First-principles data

rev-vdW-DF2//r2SCAN+rVV10 gives the reaction O-H* + SiMeCl3 → O-SiMeCl2* + HCl (first ligand exchange) on (101) surface of α-cristobalite SiO2 with 4.9 Q³ silanols per nm² (A_cell = 1.63 nm²) (remark: r2SCAN+rVV10 missed its lab check on barriers) a ΔE‡ relative to the adsorbed reactants of 0.81 eV, a TS energy relative to isolated reactants of 0.36 eV, a backward activation energy from the adsorbed product complex of 1.19 eV and an overall energy barrier including desorption (largest rise from any state to a subsequent one) of 0.81 eV.
r2SCAN+rVV10 gives the reaction Si-H* + Si2Cl6 → Si-Cl* + SiH(SiCl3)Cl2 (ligand's swap with surface hydrogen; SiCl3 = trichlorosilyl) on Si(100)-(2×1) with a monolayer of hydrogen (one H on every dimerized Si) (A_cell = 1.18 nm²) (remark: not checked against measurements) a ΔE‡ relative to the adsorbed reactants of 1.53 eV, a TS energy relative to isolated reactants of 1.03 eV, a backward activation energy from the adsorbed product complex of 1.40 eV and an overall energy barrier including desorption (largest rise from any state to a subsequent one) of 1.53 eV.